Calculated properties

Task: estimate the DFT (LDA) result for monoclinic C4H7BrClNS2 (space group Cc) (at a pressure of 2 GPa).
Answer: calculated band gap 2.20 eV

Q: What does BEEF-vdW give for trigonal Pt4SSe6Te (space group P3m1) (remark: doubtful: it includes the strain energy of another functional's geometry)?
A: The formation energy is -0.30 eV per atom.

Task: estimate the DFT (r2SCAN) result for GaAl6P2As5 (space group Imm2).
Answer: formation energy -0.63 eV per atom

Task: estimate the hybrid DFT (HSE06) result for tetragonal HfPdAg (space group I4mm) (ε_[110] = +1%, uniaxial).
Answer: calculated band gap 0.00 eV